crystal; case; theory; remark; result
uncovered Si₀.₅Ge₀.₅(001) growth surface with 2×1 surface symmetry; reaction GeH4(g) → GeH3* + H* (dissociative adsorption) at the two atoms of one dimer (bare Si and bare Si), 2.46 nm² cell; transition-state theory on rev-vdW-DF2//r2SCAN+rVV10; "r2SCAN+rVV10 missed its lab check on barriers; one random arrangement of the alloy"; log₁₀ of the first-order rate constant for reaction from the adsorbed state, in s⁻¹, at 800 °C 10.4
Si(100)-(2×1)-H with singly H-terminated dimer atoms; reaction Si-H* + AlMe3 → Si-AlMe2* + CH4 (ligand exchange on a hydrogen-ended surface), 1.18 nm² cell; transition-state theory on HSE06-D3(BJ)//r2SCAN+rVV10; not checked against measurements; "log₁₀ of the first-order rate constant for reaction from the adsorbed state, in s⁻¹, at 300 °C 4.2; log₁₀ of the first-order rate constant for reaction from the adsorbed state, in s⁻¹, at 400 °C 5.4"
low-cristobalite SiO₂(101) with 4.9 single silanol groups per square nanometre; "reaction O-InMe2* + H2O + H2O → O-InMe(OH)* + CH4 + H2O (co-reactant's ligand exchange; following O-H* + InMe3 → O-InMe2* + CH4; the grafted In is bonded to one O and one OH of the surface), 1.63 nm² cell"; transition-state theory on rev-vdW-DF2//r2SCAN+rVV10; r2SCAN+rVV10 missed its lab check on barriers; "log₁₀ of the first-order rate constant for reaction from the adsorbed state, in s⁻¹, at 100 °C 0.2; log₁₀ of the first-order rate constant for reaction from the adsorbed state, in s⁻¹, at 200 °C 2.9; log₁₀ of the first-order rate constant for reaction from the adsorbed state, in s⁻¹, at 300 °C 4.6; log₁₀ of the first-order rate constant for reaction from the adsorbed state, in s⁻¹, at 400 °C 5.9"
α-Al₂O₃(0001), hydroxylated, 15.3 bridging OH groups/nm²; "reaction O-H* + Si2Cl6 → O-Si(SiCl3)Cl2* + HCl (first ligand exchange; SiCl3 = trichlorosilyl), 1.37 nm² cell"; transition-state theory on rev-vdW-DF2//r2SCAN+rVV10; "r2SCAN+rVV10 missed its lab check on barriers; a more strongly bound state lies off this path"; "log₁₀ of the first-order rate constant for reaction from the adsorbed state, in s⁻¹, at 100 °C 2.9; log₁₀ of the first-order rate constant for reaction from the adsorbed state, in s⁻¹, at 200 °C 4.9; log₁₀ of the first-order rate constant for reaction from the adsorbed state, in s⁻¹, at 300 °C 6.2; log₁₀ of the first-order rate constant for reaction from the adsorbed state, in s⁻¹, at 400 °C 7.1"
β-Si₃N₄(0001) with surface group densities of 6.0 nm⁻² for NH₂ and 6.0 nm⁻² for NH; etch step (*N)2(*NH)SiH + HF(g) + H2O(g) → (*N)2SiHF···*NH2 + H2O(g) (HF adding across the Si-N back bond (to *NH), with H2O as the proton's relay), 1.50 nm² cell; transition-state theory on r2SCAN+rVV10; "this method missed its lab check on barriers; the products lie above the transition state"; "base-10 logarithm of the first-order rate constant in s⁻¹ for reaction of the adsorbed reactant at 25 °C 0.2; base-10 logarithm of the first-order rate constant in s⁻¹ for reaction of the adsorbed reactant at 250 °C 5.2; base-10 logarithm of the first-order rate constant in s⁻¹ for reaction of the adsorbed reactant at 600 °C 7.9"
GaN(10-10), with one NH2 on each top Ga and one H on each top N; reaction N-H* + Hf(NMe2)4 → N-Hf(NMe2)3* + HNMe2 (first ligand exchange), 0.99 nm² cell; transition-state theory on rev-vdW-DF2//r2SCAN+rVV10; r2SCAN+rVV10 missed its lab check on barriers; "log₁₀ of the first-order rate constant for reaction from the adsorbed state, in s⁻¹, at 100 °C 4.0; log₁₀ of the first-order rate constant for reaction from the adsorbed state, in s⁻¹, at 200 °C 5.7; log₁₀ of the first-order rate constant for reaction from the adsorbed state, in s⁻¹, at 300 °C 6.8; log₁₀ of the first-order rate constant for reaction from the adsorbed state, in s⁻¹, at 400 °C 7.5"
pseudomorphic Si₀.₇₅Ge₀.₂₅(001)-2×1 on the Si lattice (−1.0% strain), with co-adsorbed H on sites surrounding the reaction site; reaction Si2H6(g) → SiH3* + SiH3* (dissociative adsorption) at the two atoms of one dimer (bare Si and bare Si), 2.36 nm² cell; transition-state theory on r2SCAN+rVV10; "this method missed its lab check on barriers; one random arrangement of the alloy"; "log₁₀ of the first-order rate constant for reaction from the adsorbed state, in s⁻¹, at 800 °C 10.4; log₁₀ of the first-order rate constant for reaction from the adsorbed state, in s⁻¹, at 1000 °C 10.8"